Calculated properties

In4Ga2Sb5As [P3m1] by PET-OMat-S (machine-learned potential) => Hill shear modulus 20.13 GPa, Hill-averaged Young's modulus 51.67 GPa, single-crystal elastic constant C11 70.80 GPa, single-crystal elastic constant C12 28.01 GPa, single-crystal elastic constant C13 20.31 GPa, single-crystal elastic constant C33 79.02 GPa
Ba2MgIn3 [Cm] by SevenNet-l3i5 (machine-learned potential) => Hill shear modulus 11.48 GPa, Hill-averaged Young's modulus 30.41 GPa, ν<sub>H</sub> 0.324, v<sub>L</sub> (polycrystal) 2.882 km/s, transverse wave speed c<sub>T</sub> in a polycrystalline solid 1.471 km/s, θ<sub>D</sub>^el 152.1 K
Sc<sub>5</sub>Co<sub>4</sub>Pd [P4/mmm, no. 123] by PET-OMat-S (machine-learned potential) => Hill shear modulus 45.05 GPa, Hill-averaged Young's modulus 119.0 GPa, single-crystal elastic constant C11 165.2 GPa, single-crystal elastic constant C12 70.49 GPa, single-crystal elastic constant C13 92.22 GPa, single-crystal elastic constant C33 159.4 GPa
IrNiSi2 [Pmc21] by MACE-MPA-0 (machine-learned potential) => Hill shear modulus 75.56 GPa, Hill-averaged Young's modulus 198.6 GPa, ν<sub>H</sub> 0.314, v<sub>L</sub> (polycrystal) 5.393 km/s, transverse wave speed c<sub>T</sub> in a polycrystalline solid 2.808 km/s, θ<sub>D</sub>^el 394.8 K
GaB<sub>2</sub>P<sub>3</sub> [P3m1, no. 156] by SevenNet-0 (machine-learned potential) => Hill shear modulus 46.86 GPa, Hill-averaged Young's modulus 124.3 GPa, single-crystal elastic constant C11 181.2 GPa, single-crystal elastic constant C12 86.25 GPa, single-crystal elastic constant C13 82.61 GPa, single-crystal elastic constant C33 210.4 GPa
CdP2 [I4122] by PET-OMAD-S (machine-learned potential) => Hill shear modulus 26.88 GPa, Hill-averaged Young's modulus 68.61 GPa, single-crystal elastic constant C11 60.60 GPa, single-crystal elastic constant C12 41.03 GPa, single-crystal elastic constant C13 41.23 GPa, single-crystal elastic constant C33 106.3 GPa
Ti<sub>6</sub>GaSb [Pm-3, no. 200] by PET-OMat-S (machine-learned potential) => Hill shear modulus 36.41 GPa, Hill-averaged Young's modulus 98.05 GPa, single-crystal elastic constant C11 185.9 GPa, single-crystal elastic constant C12 66.68 GPa, single-crystal elastic constant C44 25.88 GPa, ν<sub>H</sub> 0.346
Ti<sub>4</sub>ZnPd [Cmmm, no. 65] by PET-OMat-S (machine-learned potential) => Hill shear modulus 42.70 GPa, Hill-averaged Young's modulus 114.0 GPa, ν<sub>H</sub> 0.335, v<sub>L</sub> (polycrystal) 5.292 km/s, transverse wave speed c<sub>T</sub> in a polycrystalline solid 2.635 km/s, θ<sub>D</sub>^el 346.9 K
Au<sub>3</sub>C [R-3m, no. 166] by MACE-MPA-0 (machine-learned potential) => Hill shear modulus 16.05 GPa, Hill-averaged Young's modulus 45.59 GPa, highest zone-center phonon frequency of the computed cell 457.7 cm^-1, ν<sub>H</sub> 0.420
Mg<sub>2</sub>AlIn<sub>3</sub>O<sub>8</sub> [R-3m, no. 166] by MACE-MPA-0 (machine-learned potential) => Hill shear modulus 64.16 GPa, Hill-averaged Young's modulus 166.9 GPa, single-crystal elastic constant C11 230.6 GPa, single-crystal elastic constant C12 100.2 GPa, single-crystal elastic constant C13 83.83 GPa, single-crystal elastic constant C33 261.9 GPa
BaMg<sub>2</sub>Au [Cmcm, no. 63] by HSE => Hill shear modulus 17.03 GPa, Hill-averaged Young's modulus 42.76 GPa, ν<sub>H</sub> 0.256, v<sub>L</sub> (polycrystal) 3.061 km/s, transverse wave speed c<sub>T</sub> in a polycrystalline solid 1.754 km/s, θ<sub>D</sub>^el 189.4 K
YScSi<sub>2</sub>O<sub>7</sub> [C2, no. 5] by PET-OMAD-S (machine-learned potential) => Hill shear modulus 60.77 GPa, Hill-averaged Young's modulus 160.0 GPa, highest zone-center phonon frequency of the computed cell 1041 cm^-1, enthalpy of mixing ΔH<sub>mix</sub> from the C2/m end members Y<sub>2</sub>Si<sub>2</sub>O<sub>7</sub> and Sc<sub>2</sub>Si<sub>2</sub>O<sub>7</sub> -0.794 meV per atom, ν<sub>H</sub> 0.316, v<sub>L</sub> (polycrystal) 7.748 km/s
Ca2ThTeS3 [Amm2] by SevenNet-0 (machine-learned potential) => Hill shear modulus 17.64 GPa, Hill-averaged Young's modulus 44.91 GPa, highest zone-center phonon frequency of the computed cell 255.6 cm^-1, enthalpy of mixing ΔH<sub>mix</sub> from the Cmmm end members Ca<sub>2</sub>ThTe<sub>4</sub> and Ca<sub>2</sub>ThS<sub>4</sub> 17.18 meV per atom, ν<sub>H</sub> 0.273, v<sub>L</sub> (polycrystal) 3.599 km/s
In<sub>5</sub>P<sub>2</sub>As<sub>2</sub>Sb [I-4m2, no. 119] by PET-OMAD-S (machine-learned potential) => Hill shear modulus 24.69 GPa, Hill-averaged Young's modulus 64.35 GPa, single-crystal elastic constant C11 92.28 GPa, single-crystal elastic constant C12 27.27 GPa, single-crystal elastic constant C13 44.28 GPa, single-crystal elastic constant C33 74.38 GPa
Ag<sub>2</sub>Cd<sub>2</sub>I<sub>3</sub>Cl<sub>3</sub> [Cm, no. 8] by GGA-PBEsol => Hill shear modulus 5.78 GPa, Hill-averaged Young's modulus 15.94 GPa, highest zone-center phonon frequency of the computed cell 193.7 cm^-1, enthalpy of mixing ΔH<sub>mix</sub> from the C2/m end members AgCdCl<sub>3</sub> and AgCdI<sub>3</sub> 27.08 meV per atom, ν<sub>H</sub> 0.380, v<sub>L</sub> (polycrystal) 2.377 km/s
SrAgI6 [P-1] by PET-OMAD-S (machine-learned potential) => Hill shear modulus 4.15 GPa, Hill-averaged Young's modulus 10.83 GPa, highest zone-center phonon frequency of the computed cell 158.0 cm^-1, ν<sub>H</sub> 0.304, v<sub>L</sub> (polycrystal) 1.760 km/s, transverse wave speed c<sub>T</sub> in a polycrystalline solid 0.934 km/s